Crystal	Symmetry	Functional	V/N [A^3/atom]
Sn<sub>2</sub>ZnTe<sub>3</sub>	P-3m1, no. 164	PET-MAD-S 1.6 (machine-learned potential)	29.1